Relaxed structures from a DFT study of these cases:
- (1,3-cyclohexadiene)(p-cymene)ruthenium adsorbed on TiN(111), with a full layer of O in the places of the next N, and H on one O in three
- the reaction O-H* + Ru(cymene)(chd) → O-Ru(cymene)(chd·H)* (Ru(cymene)(chd) = (1,3-cyclohexadiene)(p-cymene)ruthenium) on TiN(111), with a full layer of O in the places of the next N, and H on one O in three
- the reaction O-H* + Ru(cymene)(chd) → O-Ru(chd)(cymene·H)* (Ru(cymene)(chd) = (1,3-cyclohexadiene)(p-cymene)ruthenium) on TiN(111), with a full layer of O in the places of the next N, and H on one O in three
- the reaction Ru(cymene)(chd) → Ru(cymene)* + chd (with further changes of bonds; Ru(cymene)(chd) = (1,3-cyclohexadiene)(p-cymene)ruthenium) on TiN(111), with a full layer of O in the places of the next N, and H on one O in three
- the reaction Ru(cymene)(chd) → C16H21Ru* + H* (by C-H scission; Ru(cymene)(chd) = (1,3-cyclohexadiene)(p-cymene)ruthenium) on TiN(111), with a full layer of O in the places of the next N, and H on one O in three

They can include metastable forms and reference structures, such as a clean host or a free molecule. Learned potentials proposed many of the starting structures, and made any amorphous part.

A slab (C16H26N36O24RuTi48), relaxed in r2SCAN+rVV10 with the first 48 atoms held:
151
Lattice="10.3475 0 0 -5.1737 8.9612 0 0 0 32.5" pbc="T T F"
O 1.725 0 6
O 6.898 0 6
O -0.862 1.494 6
O 4.312 1.494 6
O 1.725 2.987 6
O 6.898 2.987 6
O -0.862 4.481 6
O 4.312 4.481 6
O -3.449 5.974 6
O 1.725 5.974 6
O -0.862 7.468 6
O 4.312 7.468 6
Ti 3.449 0 6.95
Ti 8.623 0 6.95
Ti 0.862 1.494 6.95
Ti 6.036 1.494 6.95
Ti -1.725 2.987 6.95
Ti 3.449 2.987 6.95
Ti 0.862 4.481 6.95
Ti 6.036 4.481 6.95
Ti -1.725 5.974 6.95
Ti 3.449 5.974 6.95
Ti -4.312 7.468 6.95
Ti 0.862 7.468 6.95
N 0 0 8.17
N 5.174 0 8.17
N 2.587 1.494 8.17
N 7.761 1.494 8.17
N 0 2.987 8.17
N 5.174 2.987 8.17
N -2.587 4.481 8.17
N 2.587 4.481 8.17
N 0 5.974 8.17
N 5.174 5.974 8.17
N -2.587 7.468 8.17
N 2.587 7.468 8.17
Ti 1.725 0 9.389
Ti 6.898 0 9.389
Ti -0.862 1.494 9.389
Ti 4.312 1.494 9.389
Ti 1.725 2.987 9.389
Ti 6.898 2.987 9.389
Ti -0.862 4.481 9.389
Ti 4.312 4.481 9.389
Ti -3.449 5.974 9.389
Ti 1.725 5.974 9.389
Ti -0.862 7.468 9.389
Ti 4.312 7.468 9.389
N 0.86 1.497 10.612
N 6.033 1.497 10.612
N -1.721 2.986 10.612
N 3.453 2.987 10.612
N 0.86 4.477 10.612
N 6.034 4.476 10.611
N -1.727 5.978 10.612
N 3.446 5.978 10.612
N -4.307 7.467 10.613
N 0.866 7.468 10.613
N -1.726 8.957 10.612
N 3.446 8.957 10.612
Ti 5.174 -0.001 11.837
Ti 2.585 1.493 11.834
Ti 7.758 1.49 11.833
Ti -0.001 2.987 11.847
Ti 5.174 2.987 11.85
Ti -2.587 4.48 11.832
Ti 2.587 4.479 11.833
Ti -0.002 5.974 11.835
Ti 5.171 5.971 11.834
Ti -2.585 7.469 11.848
Ti 2.587 7.467 11.85
Ti -5.174 8.96 11.834
N -0.856 1.501 13.066
N 4.319 1.501 13.065
N 1.712 2.986 13.067
N 6.884 2.985 13.065
N -0.855 4.47 13.064
N 4.319 4.469 13.064
N -3.445 5.982 13.067
N 1.728 5.983 13.067
N -0.875 7.465 13.067
N 4.298 7.468 13.066
N -3.445 8.949 13.066
N 1.729 8.951 13.071
Ti 3.486 0.064 14.241
Ti 3.384 2.986 14.242
Ti 8.547 2.987 14.236
Ti -1.684 5.902 14.25
Ti 3.489 5.906 14.242
Ti 5.954 7.465 14.25
Ti 8.66 0.069 14.253
Ti 0.903 1.422 14.252
Ti 6.07 1.429 14.26
Ti 0.901 4.547 14.251
Ti 6.068 4.541 14.255
Ti 0.782 7.468 14.253
O 2.585 1.492 15.259
O 7.762 1.494 15.264
O 2.583 4.48 15.266
O 7.76 4.479 15.256
O -0.001 5.971 15.27
O 5.172 5.971 15.27
O -0.007 8.96 15.275
O 5.172 8.959 15.266
O -0.006 2.984 15.387
O 5.177 2.99 15.396
O -2.588 7.465 15.385
O 2.588 7.464 15.38
H 2.616 7.423 16.344
H -2.591 7.456 16.348
H -0.05 2.972 16.35
H 5.196 2.997 16.378
H 7.366 2.855 17.077
H 2.967 3.281 17.144
H 3.987 1.007 17.193
H 3.35 5.632 17.381
H 6.416 5.181 17.629
H 1.039 4.605 17.674
C 3.867 1.563 18.115
C 3.311 2.865 18.084
C 7.213 3.187 18.095
H 0.221 8.38 18.346
C 6.697 4.479 18.408
C 3.241 5.995 18.406
H 2.695 6.947 18.401
C 1.038 4.843 18.742
H 4.24 6.181 18.798
H 0.499 5.786 18.858
H 7.573 1.282 19
Ru 5.325 2.989 19.101
C 7.379 2.33 19.228
C 4.348 1.01 19.323
C 3.153 3.618 19.275
H 0.486 4.067 19.277
C 2.479 4.974 19.251
C -0.192 8.614 19.33
H -0.932 7.845 19.577
C 6.481 4.678 19.809
H 5.928 5.572 20.094
H 0.609 8.554 20.069
H 2.448 5.336 20.285
H -1.229 2.784 20.421
C 4.182 1.753 20.532
C 8.023 2.833 20.502
C 3.59 3.033 20.494
H -1.949 4.966 20.745
C 7.556 4.263 20.798
H 7.752 2.163 21.324
H 3.512 3.609 21.409
H 4.536 1.344 21.47
H 7.16 4.337 21.814
